First-principles data

| Crystal | Symmetry | Method | net spin moment [μB/atom] |
|---|---|---|---|
| Mn2Fe3 | C2/m | r2SCAN | 1.79 |